DFT results

bare m-ZrO2(-111) with adsorbed HCHO, intact molecule, surface coverage 0.75 nm^-2 / r²SCAN+rVV10 (remark: a bond of the surface opens) / shortest O(adsorbate)-Zr(surface) bond length 1.98 Å / shortest C(adsorbate)-O(surface) bond length 1.44 Å / largest C-O bond length change upon adsorption 0.162 Å / largest C-H bond length change upon adsorption -0.012 Å